DFT results

formula	symmetry	case	theory	remark	result
monoclinic CoNiGeSi	P2₁	-	optB86b-vdW	-	density of states within about 0.2 eV of the Fermi level 0.469 states/eV per atom
orthorhombic Co₂FeAl	Cmmm	Cmmm-ordered, unlike-pair fraction 50%	PBEsol	-	lattice constant a 5.593 Å; lattice constant b 11.26 Å; lattice constant c 2.840 Å; density 7.455 g/cm³; mean distance to the nearest neighbour 2.425 Å
monoclinic HfTi₂Nb₃N₆	C2/m	uniaxial [001] strain of +2%, laterally clamped	PBE	-	density of states within about 0.4 eV of the Fermi level 0.432 states/eV per atom
rhombohedral Hf₃Ge₃N₈	R3	-	PBEsol	-	energy of formation -0.76 eV/atom
TiAg	Pm-3m	-	PBEsol	-	bulk modulus 125 GPa
LuSc2AlN4	I4/mmm	at 6 GPa	HSE06	-	theoretical band gap 1.24 eV
tetragonal BaSrHf₂O₆	P4/mmm	ε_[100] = +1.6%, uniaxial	RPBE	-	theoretical smallest direct gap 4.114 eV
ZrTi2SnTe8	C2/m	-0.75% uniaxial strain along [010]	PBE+D3(BJ)	-	density of states within about 0.4 eV of the Fermi level 0.519 states/eV per atom; energy relative to the unstrained cell 0.223 meV/atom; uniaxial stress, positive in tension -0.314 GPa
trigonal GeSi₂	P3̄m1	-2% isotropic strain within the (0001) plane	Tersoff (force field)	without LO-TO splitting	top optical phonon 535 cm-1
tetragonal BaPbAl₄Te₈	P422	-3% isotropic strain within the (001) plane	PBE	-	lattice constant a 8.211 Å; lattice constant c 6.841 Å; density 5.305 g/cm³; mean distance to the nearest neighbour 2.772 Å; shortest distance from Al to its first shell of neighbours 2.654 Å; longest distance from Al to its first shell of neighbours 2.657 Å
orthorhombic ZnHgSeTe	Pmm2	-	PBE	-	lattice constant a 4.354 Å; lattice constant b 4.406 Å; lattice constant c 6.247 Å; density 6.547 g/cm³; mean distance to the nearest neighbour 2.620 Å; shortest distance from Te to its first shell of neighbours 2.668 Å
rhombohedral In₂TeO	R3̄m	-	SevenNet-0 (machine-learned potential)	-	volume 21.5 Å³/atom
orthorhombic GeZr₂SiO₈	Cmm2	using the HfZr₂SiO₈ cell parameters	PBE	-	lowest optical phonon at the zone centre (negative if imaginary) -83.77 cm⁻¹; mean electronic relative permittivity 4.969; long-wavelength refractive index (mean over directions) 2.229
orthorhombic RhCo₁₁	Pmm2	+3% isotropic strain within the (100) plane	PBEsol	-	density of states within about 0.4 eV of the Fermi level 1.087 states/eV per atom; spin polarisation near the Fermi level -48.03 %; largest spin moment on one atom 1.693 μB; energy relative to the unstrained cell 24.71 meV/atom; mean in-plane stress, positive in tension 12.21 GPa
monoclinic Cd₄SeTe₃	Cm	Cm-ordered, unlike-pair fraction 46%	PET-OMat-S (machine-learned potential)	-	energy relative to the Cm order with 42% unlike pairs -2.037 meV/atom
cubic LiMgIn₂	F4̄3m	-	PBEsol	-	lattice constant a 7.051 Å; density 4.943 g/cm³; mean distance to the nearest neighbour 3.053 Å; shortest distance from Mg to its first shell of neighbours 3.053 Å; longest distance from Mg to its first shell of neighbours 3.053 Å